Computed values

formula, symmetry, method, ⟨d⟩ from the Sr site to its 6 NNs [Å]
SrP4, P21/c, DFT-r2SCAN, 3.129